We ran PET-OMAD-S (machine-learned potential) on Ti₆ZnAl (space group Pm3̄) and found that its bulk modulus is 110 GPa.

We ran r2SCAN meta-GGA on ordered SrBr₀.₅Cl₁.₅ (space group P4̄m2) and found that its density is 3.350 g/cm³, its mean distance to the nearest neighbour is 3.066 Å, its lattice constant a is 5.022 Å, its lattice constant c is 7.105 Å, its mean distance from Cl to its 4 nearest neighbours is 3.066 Å and its mean distance from Br to its 4 nearest neighbours is 3.107 Å.

When ZrAl3-type Pd₃In (+2% uniaxial strain along [001], other dimensions held) is calculated with r2SCAN meta-GGA, the density of states within about 0.2 eV of the Fermi level is 0.325 states/eV per atom, the energy relative to the unstrained cell is 3.806 meV/atom and the uniaxial stress, positive in tension is 3.717 GPa.

We ran r2SCAN meta-GGA on FePd2Cu (space group P4/mmm) (-0.75% uniaxial strain along [001]) and found that its lowest optical phonon at the zone centre (negative if imaginary) is 105.1 cm⁻¹.

When Al₂InGaNSb₃ (space group Amm2) is calculated with r2SCAN meta-GGA (remark: doubtful: the gap is so narrow that the bands may be inverted), the mean electron effective mass is 0.52 electron masses.

We ran HISS on Pb₅S₂Se₂Te (space group R3m) (+2% uniaxial strain along [0001]) and found that its calculated smallest direct gap is 1.105 eV, its energy relative to the unstrained cell is 1.284 meV/atom and its uniaxial stress, positive in tension is 0.669 GPa.

Measurements on unstrained PbTe (rocksalt, Fm-3m) find a smallest direct gap of 0.32 eV (300 K). We ran HSE06 hybrid DFT on rock-salt PbTe (+3.6% uniaxial strain along [111], other dimensions held) and found that its calculated smallest direct gap is 1.216 eV, its energy relative to the unstrained cell is 8.521 meV/atom and its uniaxial stress, positive in tension is 2.155 GPa.

We ran DFT-LDA on full-Heusler TaFe₂Al (space group Fm3̄m) (at 4 GPa) and found that its calculated smallest direct gap is 0.300 eV.